Simulation summary

compound, space group, case, method, remark, overall energy of reaction per atom etched [eV]
α-AlF3(01-12) plus one AlF3 unit, -, "reaction Al* + 3 F* + 2 H2O(g) → AlF(OH)2(g) + 2 HF(g) at the added Al atom (originally bonded to 5 F), 1.92 nm² supercell", RPBE//r2SCAN+rVV10, r2SCAN+rVV10 missed its lab check on which materials etch, 2.77
bulk SnF4, I4/mmm, "etch reaction SnF4(s) + DME(g) → SnF4(DME)(g) (DME = 1,2-dimethoxyethane)", r2SCAN+rVV10, -, 0.43
bulk ZnF2, P42/mnm, etch reaction ZnF2(s) + CH3CN(g) → ZnF2(CH3CN)(g), ωB97M-V//r2SCAN+rVV10, only r2SCAN+rVV10 has a lab check's verdict, 2.08
crystalline GaF3, R-3c, etch reaction GaF3(s) + NMe3(g) → GaF3(NMe3)(g), rev-vdW-DF2//r2SCAN+rVV10, only r2SCAN+rVV10 has a lab check's verdict, 0.42
CdF2(111) facet, -, "reaction Cd* + 2 F* + 2 SiBr4(g) → Cd vacancy + CdBr2(g) + 2 SiFBr3(g) at a top Cd atom (originally bonded to 7 F), 1.50 nm² supercell", rev-vdW-DF2//r2SCAN+rVV10, r2SCAN+rVV10 missed its lab check on which materials etch, 0.80
CuCl(110), -, "reaction Cu* + Cl* + H2O(g) → Cu vacancy + Cu(OH)(g) + HCl(g) at a top Cu atom (originally bonded to 3 Cl), 1.60 nm² cell", ωB97M-V//r2SCAN+rVV10, "r2SCAN+rVV10 missed its lab check on which materials etch; the whole slab distorted, so it may not be the real surface", 4.12
"fluorinated rutile SnO2(110), with 9.3 F per nm²", -, "reaction Sn* + 4 F* + 2 Htfac(g) → Sn vacancy + SnF2(tfac)2(g) + 2 HF(g) (tfac = trifluoroacetylacetonate) at a top Sn atom (originally bonded to 5 O and 1 F), 1.29 nm² cell", RPBE//r2SCAN+rVV10, r2SCAN+rVV10 missed its lab check on which materials etch; sensitive to the slab's thickness, 2.67
crystalline InF3, R-3c, "etch reaction InF3(s) + DME(g) → InF3(DME)(g) (DME = 1,2-dimethoxyethane)", rev-vdW-DF2//r2SCAN+rVV10, only r2SCAN+rVV10 has a lab check's verdict, 1.46